DFT results

formula  space group  system  method  N(E) within ~0.4 eV of E_F [states/eV per atom]
CaZrCo4Si4  #12  V_Co× (site 1 of 2), 30-atom cell  r²SCAN  0.498
MoSn3O8  Cmmm  P substituting for O (site 1 of 3), 12.5% P  r²SCAN  0.163